InGa2As3 in Cc
functional: r2SCAN with spin-orbit coupling
split-off energy Δ_0 at the VBM in r²SCAN: 0.332 eV
r2SCAN spin splitting at the valence band maximum: 0.000 meV
r²SCAN linear spin-splitting constant α_VBM: 0.13 eV Å
Rashba contribution to the spin texture at the valence band edge (r2SCAN): 65 %
r2SCAN share of the spin texture along one axis near the VBM: 98 %

ordered AgIn0.5Al0.5Se2 in I-4
functional: r2SCAN with spin-orbit coupling
split-off energy Δ_0 at the VBM in r²SCAN: 0.199 eV
r2SCAN spin splitting at the valence band maximum: 27 meV
r²SCAN linear spin-splitting constant α_VBM: 0.30 eV Å
Rashba contribution to the spin texture at the valence band edge (r2SCAN): 0.00 %
r2SCAN share of the spin texture along one axis near the VBM: 50 %